| Compound | Space group | Functional | Result |
|---|---|---|---|
| Cs2NbCl6 | Fm-3m | r2SCAN+rVV10 shifted to the HSE06 gap | direct absorption coefficient at 589 nm 0.00 per μm; ideal solar cell efficiency η (thickness L = 0.5 μm, direct absorption) 7.8 % |
| Sc-Pt-Sn compound Sc4Pt2Sn | P63/mmc, #194 | DFT (r2SCAN) | bare intraband plasma frequency ħω_p 2.22 eV; lowest of the three principal unscreened plasma energies 2.03 eV; lowest plasmon excitation energy 13.32 eV; solar absorptivity of the opaque material 45 %; luminous transmittance of a 10 nm thick film 37 %; energy width ΔE of the hyperbolic window 0.00 eV |
| Ir2ZnGa2 | P4/mbm | DFT (r2SCAN) | imaginary part of the dielectric constant due to interband transitions at 3 eV 8.2; imaginary part of the dielectric constant due to interband transitions at 5 eV 9.6 |
| V-Mo-Ru compound V3MoRu2 | P4/mmm, #123 | DFT (r2SCAN) | mean Bader basin volume V_Bader of V 9.7 Å3; mean Bader basin volume V_Bader of Mo 16.8 Å3; mean Bader basin volume V_Bader of Ru 18.1 Å3 |